First-principles data

PBE run on rhombohedral ordered ZnS0.5Se0.5 (space group R3m, no. 160), neutral V_Zn (next to 1 S and 3 Se), 28 atoms per supercell, pure elements as reference finished: defect formation energy = 3.34 eV
PBE run on monoclinic ordered In0.25Ga0.75N (space group Pm, no. 6), neutral V_Ga (site 3 of 3), 32 atoms per supercell, pure elements as reference finished: defect formation energy = 6.75 eV
PBE run on monoclinic Au2P3 (space group C2/m, no. 12), neutral V_P (3-fold site), gold-rich, 30 atoms/cell (remark: doubtful: it includes the strain energy of another functional's geometry) finished: defect formation energy = 1.37 eV
PBE run on monoclinic ordered Hf0.4Zr0.6N (space group C2/m, no. 12), neutral N_i, 30 atoms per supercell, pure elements as reference finished: defect formation energy = 2.90 eV
r2SCAN+rVV10 run on cubic ordered Mg0.5Cd0.5Ag (space group Fm-3m, no. 225), neutral Mg_Cd, 32 atoms per supercell, pure elements as reference (remark: doubtful: it includes the strain energy of another functional's geometry) finished: defect formation energy = -0.23 eV
LDA run on HfSSe (space group Cm), neutral Hf vacancy (next to 3 S and 3 Se), 27-atom cell, from the pure elements (remark: doubtful: it includes the strain energy of another functional's geometry) finished: defect formation energy = 6.57 eV
RPBE run on hexagonal Ti4InC2Sb (space group P-6m2, no. 187), neutral Ti_Sb, 32 atoms per supercell, pure elements as reference (remark: doubtful: it includes the strain energy of another functional's geometry) finished: defect formation energy = 0.45 eV
SevenNet-l3i5+D3(BJ) (machine-learned potential) run on CdO (space group P42/mnm), neutral O interstitial, 32-atom cell, O-rich finished: defect formation energy = 0.85 eV
r²SCAN run on orthorhombic ordered W0.75Mo0.25Te2 (space group Pmm2, no. 25), neutral Mo_W (site 2 of 3), 24 atoms per supercell, pure elements as reference (remark: doubtful: it includes the strain energy of another functional's geometry) finished: defect formation energy = -0.67 eV
PBEsol run on Pt2Si (space group I4/mmm), neutral Si vacancy, 24-atom cell, Si-rich finished: defect formation energy = 2.88 eV
MACE-MPA-0 (machine-learned potential) run on hafnon (HfSiO4), neutral Si_Hf, 36 atoms per supercell, pure elements as reference finished: defect formation energy = 7.23 eV
PBEsol run on RuPtCu2Al8 (space group C222), neutral Al vacancy (next to 11 Al, 2 Cu, 1 Pt and 1 Ru), 36-atom cell, from the pure elements finished: defect formation energy = 1.71 eV